Calculated properties

Crystal	Symmetry	Case	Theory	Remark	Result
GdCuCd	P31m	-	r2SCAN meta-GGA	-	density of states within about 0.4 eV of the Fermi level 0.656 states/eV per atom; spin polarisation near the Fermi level 8.61 %; largest spin moment on one atom 7.291 μB
Sc2FeSiSn	C2/m	Si_i× center, supercell size: 30 atoms	DFT (PBEsol)	-	density of states within about 0.4 eV of the Fermi level 0.666 states/eV per atom
CaGa3Al(100) slab	I4mm	6.5 Å thick film	HSE06 hybrid DFT	-	density of states within about 0.2 eV of the Fermi level 0.386 states/eV per atom
CuMnTe2	P-4m2	Cd_Mn center, Cd doping level: 25%	PBEsol+SOC	-	density of states within about 0.4 eV of the Fermi level 0.527 states/eV per atom; largest spin moment on one atom 3.981 μB; largest orbital moment on one atom, in size 0.056 μB
Sc5Pd4Zn(101) slab	P4/mmm	9.6 Å thick film	DFT (PBEsol)	-	calculated band gap 0.00 eV
YbCoNiSi2	F222	-	AM05	4f moments left out	net magnetic moment 0.00 μB per atom
Zr2PtS6	P-3m1	Zr_Pt× center, supercell size: 36 atoms, reference: pure elements	DFT (PBEsol)	doubtful: it includes the strain energy of another functional's geometry	formation energy -2.79 eV
Co4Cu5	I4/mmm	-	DFT (PBEsol)	-	volume 10.9 Å³ per atom